First-principles data

| Crystal | Symmetry | Case | Method | Remark | Result |
|---|---|---|---|---|---|
| Sr<sub>3</sub>Si<sub>2</sub>As<sub>4</sub> | C2/c | (11-1) facet, SrAs termination above Sr | r2SCAN+rVV10 | - | surface energy 0.9 J/m2 |
| BaSr<sub>2</sub>F<sub>6</sub> | I4/mmm | vacancy on the Ba sublattice | r2SCAN with HSE06 band edges | further charges may be stable | emission width at 300 K (electron capture at charge -1) 1.02 eV |
| CsEuBr3 | Pnma | (010) surface, ending in half a plane of CsBr over Br, from the bulk band edges | HSE06 hybrid DFT | - | ionization energy 4.5 eV |
| Ca<sub>2</sub>Ni<sub>0.5</sub>Co<sub>0.5</sub>WO<sub>6</sub> | P2<sub>1</sub>/c | random substitutional alloy | r2SCAN+U | - | mean sizes of spin moments in atomic spheres (Co) 2.61 μB; mean sizes of spin moments in atomic spheres (Ni) 1.71 μB |